formula & system & method & remark & isotropic ¹⁷O hyperfine constant A$_{iso}$ [MHz] & A$_{dip}$(¹⁷O) (A∥ = A$_{iso}$ + 2A_dip) [MHz] \\
\hline
low quartz (SiO$_{2}$) & As–H defect pair (As$_\text{Si}$–H$_\text{i}$), charge +1, spin 1/2, about C1 symmetry, nucleus: O with 1 Si at 1.66 Å and 1 As at 1.71 Å, 1.71 Å from the atom with the most spin & r2SCAN on HSE06 geometries & this charge is never the stable one; in a test radical the isotropic part was over 25% off the all-electron value & -44.6 & -20.3 \\
ferroelectric orthorhombic HfO$_{2}$ & Hf vacancy, charge -1, spin 1/2, about C1 symmetry, nucleus: O with 1 O at 1.32 Å and 2 Hf at 2.26 to 2.39 Å, 1.32 Å from the atom with the most spin & r2SCAN on HSE06 geometries & the state is in doubt; the electron may be partly the host's own; in a test radical the isotropic part was over 25% off the all-electron value & -53.7 & -58.1 \\